Computed values

HSE06 predicts that cubic WCs2Br6 in Fm-3m, no. 225 has a calculated band-gap energy of 1.01 eV.

r2SCAN+rVV10 gives Ba2La2CuGa3 in Pmm2 a calculated band-gap energy of 0.00 eV.

r²SCAN predicts that KSiBO4 in P-6 has a cell volume per atom of 11.7 Å³ per atom.

PBEsol gives the Ti/InP(110) interface with an interlayer of 1 atomic layers of MgS a base-10 logarithm of the density of mid-gap states of 14.25 per eV and cm², a work of separation (WoS) of 1.68 J/m² and a pinning factor S of 0.49.

RPBE gives the (001) tetragonal Pt3PaGe surface in P4mm, no. 99 a RPBE dissociative adsorption energy of CH4 (adjacent fragments) of 0.53 eV.

vdW-DF3-opt2 predicts that trigonal GaYI in P-3m1, no. 164 has a magnetic moment per atom of 0.00 Bohr magnetons per atom.

RPBE predicts that the (131) surface of NdNiSn2 in Cmcm has a H adsorption energy (RPBE) of -0.04 eV, a DFT-RPBE CH3 adsorption energy of 0.92 eV and a RPBE adsorption energy difference ΔE_H − ΔE_CH3 of -0.96 eV.

r2SCAN+rVV10 gives 3R-Ta2CS2 in R-3m an energy barrier for interlayer sliding of 2.13 meV Å⁻².

r2SCAN+rVV10 predicts that PbFCl-type LaSF has a magnetic moment per atom of 0.00 Bohr magnetons per atom.

PBE predicts that α-Ta2C in P-3m1 has a magnetic moment per atom of 0.00 Bohr magnetons per atom.

r²SCAN predicts that monoclinic Nb2CuNaO6 in C2/m, no. 12 has a cell volume per atom of 13.8 Å³ per atom.

r²SCAN gives Ba2CuO2Br in R-3m a bulk modulus K of 45 GPa.

Our DFT code (r2SCAN) predicts that Si grown at 1200 °C and doped with B to 10^20.4 cm⁻³ has a log10 of the free hole concentration p in cm⁻³ of 20.40, a log₁₀ solid solubility (cm⁻³) of 20.15 and a dopant supersaturation of 0.135 eV.

r2SCAN+rVV10 predicts that Li3La2P3 in R-3m has a formation enthalpy of -1.32 eV atom⁻¹.

r2SCAN+rVV10 gives orthorhombic AsClF4 in Imm2, no. 44 a hole effective mass in the heaviest direction of 40.56 m0, a vertical energy spacing from the valence band edge to the next band below of 0.52 eV, a minimum interband spacing to the next-higher band over near-edge electron states of 3.95 eV and a closest approach in energy of the top valence band to the next lower band around the VBM of 0.22 eV.

Our DFT code (r2SCAN) gives GaAs with an AlAs content of 30% and magnesium doping of 10^18 cm⁻³, for a growth temperature of 800 °C and an anion share of 0.5 (remark: an upper limit) a log₁₀(compensating charge density/cm⁻³) of 12.

r2SCAN+rVV10 gives the (0001) trigonal ScTlSe2 surface in P-3m1, no. 164 (another cut) (remark: may be polar) a surface energy per unit area of 0.74 J/m².

r²SCAN gives tetragonal ZnCu2O4 in I41/amd, no. 141 a formation enthalpy of -0.90 eV atom⁻¹.

Our DFT code (PBEsol) gives HfO2: monoclinic HfO2 with 2 N and 1 Si added, and 1 Hf and 1 O removed, structure 8ef836 a total energy change from the initial state of -0.80 eV.

PET-OMat corrected by r2SCAN, by classical dynamics predicts that trigonal CdErNaF6 in P3, no. 143 (element: Na, temperature: 600, vacancies: 2) has a log₁₀ σ_Na (ionic, 600 K, 2% of Na sites vacant, value or upper limit) of -0.94 log₁₀ of S/cm and an activation energy for Na diffusion with 2% Na vacancies from MD with a DFT-corrected potential of 0.18 eV.

Our DFT code (LDA) predicts that the Pt contact on Si(110) with 3 monolayers of ZnS in between has an electron injection barrier of 0.937 eV, a base-10 logarithm of the density of mid-gap states of 13.12 per eV and cm², a work of separation (WoS) of 1.44 J/m² and a pinning factor S of 0.23.

LDA predicts that hexagonal BaRb3H5 in P63/mmc, no. 194 has a calculated direct band gap of 2.54 eV.

VASP (PBEsol) predicts that WS2, doped with 10^20.7 cm⁻³ Nb, grown at 1100 °C with anion share 0.9 (remark: an upper limit) has a log₁₀(compensating charge density/cm⁻³) of 12.

r2SCAN+rVV10 predicts that trigonal YBCl in P-3m1, no. 164 has a formation enthalpy of -1.53 eV atom⁻¹.

VASP (vdW-DF2) gives SiH2Br2 a lattice energy of the crystal (U_L) of 56.7 kJ mol⁻¹, a molar specific volume of 71.2 cm³/mol and a ρ of 2.67 g/cm³.

the study of a defect (r2SCAN+rVV10, against HSE06's band edges) gives interstitial H in MgZn2S3 in Cmc21 a defect formation enthalpy at mid-gap E_F under the growth conditions most favourable to the defect of 2.13 eV.

r2SCAN+rVV10 gives LaH3 in Fm-3m a magnetic moment per atom of 0.00 Bohr magnetons per atom.

r2SCAN+rVV10 predicts that rhombohedral Hf2AsTe2 in R3m, no. 160 has a formation enthalpy of -1.03 eV atom⁻¹.

PBE gives tetragonal Th3Si2 in P4/mbm, no. 127 a ρ of 9.77 g/cm³, a formation energy ΔE_cp relative to the most competing phases of -59 meV atom⁻¹, an atomisation energy per atom of 6.25 eV atom⁻¹ and a DOS at E_F of 0.89 per eV per atom. Experimentally, it has a density of 9.8 g/cm³ (D5a, calculated from lattice constants, X-ray).

r²SCAN gives trigonal Ga2Ni2Ge in P-3m1, no. 164 a magnetic moment per atom of 0.00 Bohr magnetons per atom.

r2SCAN ΔSCF with a full core hole predicts that the CH2-bridged Si dimer with F on the left atom and Cl on the right at a strain of −2% has a right-atom Si 2p core level shift of 1.05 eV.

HSE06, with the vacuum from r2SCAN+rVV10 gives a (001) slab of zavaritskite (BiOF) in P4/nmm, no. 129 a HSE06 ionization potential of the most stable surface of 7.35 eV and an electron affinity χ calculated with HSE06 of 2.82 eV.